Calculated properties

We ran PBE+D3(BJ) on In3GaSe2S2 [P3m1] and found that its lattice constant a is 3.885 Å, its lattice constant c is 16.31 Å, its density is 4.957 g/cm³, its mean distance to the nearest neighbour is 2.552 Å, its shortest distance from S to its first shell of neighbours is 2.534 Å and its longest distance from S to its first shell of neighbours is 2.537 Å.

When tetragonal MgHgSe2 [P-4m2, no. 115] is calculated with HSEsol, the calculated band gap is 1.51 eV.

We ran DFT-PBEsol on tetragonal Sn2GeSiO8 [I-4, no. 82] and found that its mean electron effective mass is 0.21 electron masses.

When tetragonal Cu3Br2I [I4/mmm, no. 139] is calculated with GFN1-xTB (tight binding), the volume is 21.5 Å³ per atom.

When rhombohedral HfZrO4 [R-3m, no. 166] is calculated with DFT-PBE (remark: doubtful: it includes the strain energy of another functional's geometry), the formation energy is -3.45 eV per atom.

When monoclinic Mg2GeSiN4 [Pc, no. 7] is calculated with PBE+D3, the mean electron effective mass is 0.29 electron masses.

When rhombohedral Sb2STe2 [R3m, no. 160] is calculated with PBE+D3, the hole mass (harmonic mean over directions) is 0.200 m_e, the shear modulus (Hill average) is 23.02 GPa, the Young's modulus (Hill average) is 57.58 GPa, the elastic constant C11 is 81.28 GPa and the elastic constant C12 is 26.24 GPa.

We ran DFT-PBEsol on TiMoCN [P3m1] (+0.5% uniaxial strain along [0001]) and found that its volume is 10.1 Å³ per atom.

When cubic In4SbP3 [P-43m, no. 215] is calculated with DFT-r2SCAN, the calculated band gap is 0.35 eV.

When monoclinic Al3Nb3N8 [Pm, no. 6] is calculated with SevenNet-l3i5 (machine-learned potential), the shear modulus (Hill average) is 42.04 GPa, the Young's modulus (Hill average) is 112.6 GPa, the Poisson's ratio (Hill average) is 0.340, the longitudinal speed of sound in a polycrystal is 6.512 km/s, the transverse speed of sound in a polycrystal is 3.207 km/s and the elastic Debye temperature is 448.1 K.

We ran DFT-r2SCAN on rhombohedral ZrTiNb2N4 [R3m, no. 160] (under biaxial strain of +1% in the (0001) plane) and found that its density of states within about 0.2 eV of the Fermi level is 0.390 states/eV per atom, its energy relative to the unstrained cell is 2.909 meV/atom and its mean in-plane stress, positive in tension is 4.560 GPa.

We ran DFT-r2SCAN on tetragonal YScGa2N4 [P4/mmm, no. 123] (constrained to the YScAl2N4 lattice) (remark: doubtful) and found that its density of states within about 0.2 eV of the Fermi level is 0.032 states/eV per atom.

We ran r2SCAN+rVV10 on monoclinic AlB3N4 [C2/m, no. 12] (remark: doubtful: it includes the strain energy of another functional's geometry) and found that its formation energy is -1.18 eV per atom.

When BaSrHgAs2 [P3m1] is calculated with DFT-PBE, the shear modulus (Hill average) is 16.05 GPa, the Young's modulus (Hill average) is 41.62 GPa, the elastic constant C11 is 66.88 GPa, the elastic constant C12 is 33.93 GPa, the elastic constant C13 is 23.46 GPa and the elastic constant C33 is 34.95 GPa.

We ran DFT-PBEsol on tetragonal Sr2HfSnO6 [P4/mmm, no. 123] and found that its calculated band gap is 2.70 eV.

When Mg4TlSb [R-3m] is calculated with DFT-r2SCAN, the calculated band gap is 0.00 eV.

We ran DFT-PBEsol on trigonal Co2OTe [P3m1, no. 156] (+3.6% strain along [11-20], no Poisson relaxation) and found that its mean distance to the nearest neighbour is 2.018 Å, its shortest distance from O to its first shell of neighbours is 1.824 Å and its longest distance from O to its first shell of neighbours is 2.012 Å.

When MgAs2O6 [P42/mnm] is calculated with DFT (LDA), the calculated band gap is 0.63 eV.

When rhombohedral Ag2TaNbO6 [R3, no. 146] (under biaxial strain of +3% in the (0001) plane) is calculated with DFT-PBE (remark: doubtful), the hole mass (harmonic mean over directions) is 2.267 m_e.

When orthorhombic MnHg2Pb2 [Fmmm, no. 69] is calculated with MACE-MPA-0 (machine-learned potential), the formation energy is 0.20 eV per atom.

We ran DFT-PBEsol on orthorhombic NaLiFe2F6 [Amm2, no. 38] (-0.5% uniaxial strain parallel to [100]) and found that its lattice constant a is 7.363 Å, its lattice constant b is 2.837 Å, its lattice constant c is 10.19 Å, its density is 3.986 g/cm³, its mean distance to the nearest neighbour is 2.070 Å and its shortest distance from F to its first shell of neighbours is 2.025 Å.

When monoclinic CoPt2PdSi4 [Pm, no. 6] (under biaxial strain of -2% in the (100) plane) is calculated with PET-OMat-S (machine-learned potential), the energy relative to the unstrained cell is 9.106 meV/atom and the mean in-plane stress, positive in tension is -5.195 GPa.

When cubic YSb [Fm-3m, no. 225] (constrained to the YAs lattice) is calculated with PET-OMat-S (machine-learned potential), the shear modulus (Hill average) is 42.16 GPa, the Young's modulus (Hill average) is 113.2 GPa, the elastic constant C11 is 293.4 GPa, the elastic constant C12 is 32.90 GPa and the elastic constant C44 is 15.00 GPa.

We ran DFT-PBE on cubic IrSi [P213, no. 198] and found that its lowest optical phonon at the zone centre (negative if imaginary) is 111.7 cm⁻¹.